silver manganese fluoride (AgMnF₄) (space group P2₁/c, #14), (11-1) facet by r2SCAN+U → ionization potential 7.21 eV
GeSb3S6 (space group Cmc21), (110) surface by r2SCAN+rVV10 → ionization potential 4.83 eV
lithium strontium cobalt oxide (Li₂SrCoO₄) (space group I-42m, #121), (001) facet by r²SCAN → ionization potential 4.47 eV
copper iron oxide (CuFeO₃) (space group R-3, #148), (01-12) facet by r2SCAN+U+rVV10 → ionization potential 6.11 eV